Calculated properties

Task: estimate the r²SCAN result for spinel MgGa2O4.
Answer: density 5.22 g/cm³, energy above competing phases 20 meV/atom and cohesive energy 5.05 eV/atom
Experiment gives it a density of 5.298 g/cm³ (spinel, X-ray density).